First-principles data

Formula, Symmetry, Case, Functional, Remark, Result
Ti2Al2CN, Imm2, -, HSE06, -, density of states N(E) averaged over approximately EF ± 0.2 eV 0.302 states/eV per atom
Ca2PdIn, "P4/mmm, #123", -, r²SCAN, -, density of states N(E) averaged over approximately EF ± 0.2 eV 0.447 states/eV per atom; Fermi velocity averaged over the Fermi surface 7.098 10⁵ m/s
TaMoRu4Rh2, "P4/mmm, #123", -, HSE12s, -, density of states N(E) averaged over approximately EF ± 0.2 eV 0.662 states/eV per atom
ScCdPd4, F-43m, on the lattice of ScCdNi4, r²SCAN, -, density of states N(E) averaged over approximately EF ± 0.2 eV 0.284 states/eV per atom
HfTiWN3, I4mm, -, LDA, doubtful, density of states N(E) averaged over approximately EF ± 0.2 eV 0.321 states/eV per atom
Ti2MoRu, P4/mmm, -, SCAN, -, density of states N(E) averaged over approximately EF ± 0.2 eV 0.799 states/eV per atom; Fermi velocity averaged over the Fermi surface 4.829 10⁵ m/s
RhAl (rhodium aluminide), "P4mm, #99", -, PBEsol, -, density of states N(E) averaged over approximately EF ± 0.2 eV 0.534 states/eV per atom
Ag4Sc, "I4/m, #87", -, WC, -, density of states N(E) averaged over approximately EF ± 0.2 eV 0.352 states/eV per atom